Simulation summary

crystal; method; result
Mo/AlGaAs2(110) Schottky junction; DFT-r2SCAN; specific interfacial energy 1.28 J/m2
Li/Si(100) Schottky junction; DFT-r2SCAN; specific interfacial energy -0.246 J/m2
TiSi2/InAs(100) Schottky junction; DFT-r2SCAN; specific interfacial energy 1.09 J/m2
NiAl/InGaAs2(110) Schottky junction; DFT-r2SCAN; specific interfacial energy 1.30 J/m2
In/AlAs(110) Schottky junction; DFT-r2SCAN; specific interfacial energy 0.384 J/m2
Na on CdSe(0001); DFT-r2SCAN; specific interfacial energy -2.69 J/m2
WSi2/In2AsP(110) Schottky junction; DFT-r2SCAN; specific interfacial energy 1.96 J/m2
Y3Si5/Ga2AsSb(110) Schottky junction; DFT-r2SCAN; specific interfacial energy -0.105 J/m2
C49-TiSi2/GaSb(110) Schottky junction; DFT-r2SCAN; specific interfacial energy 0.834 J/m2
V3Ge/Si(100) Schottky junction; DFT-r2SCAN; specific interfacial energy 0.974 J/m2
Sb/Ga2AsSb(110) Schottky junction; DFT-r2SCAN; specific interfacial energy 0.576 J/m2
Ni2Ge/Ga2AsSb(110) Schottky junction; DFT-r2SCAN; specific interfacial energy 0.800 J/m2
ZrSi2/Si(100) Schottky junction; DFT-r2SCAN; specific interfacial energy 0.968 J/m2
Pb on AlGaAs2(001); DFT-r2SCAN; specific interfacial energy 0.590 J/m2
α-FeSi2/ZnS(110) Schottky junction; DFT-r2SCAN; specific interfacial energy 1.86 J/m2
Zr on Ga2AsP(110); DFT-r2SCAN; specific interfacial energy -2.10 J/m2
Sr/AlSb(110) Schottky junction; DFT-r2SCAN; specific interfacial energy -1.93 J/m2
Zr/BeTe(001) Schottky junction; DFT-r2SCAN; specific interfacial energy -0.389 J/m2
Tl on BP(110); DFT-r2SCAN; specific interfacial energy 1.66 J/m2
Tb/ZnS(110) Schottky junction; DFT-r2SCAN; specific interfacial energy -5.02 J/m2
NiSi/BP(001) Schottky junction; DFT-r2SCAN; specific interfacial energy 1.29 J/m2
Er3Si5 on GaP(001); DFT-r2SCAN; specific interfacial energy -0.0406 J/m2
Cu/Ir; DFT-r2SCAN; "γ_int 0.650 J/m2; ideal work of separation 3.44 J/m2"
Mo/CdSe(000-1) Schottky junction; DFT-r2SCAN; specific interfacial energy 1.16 J/m2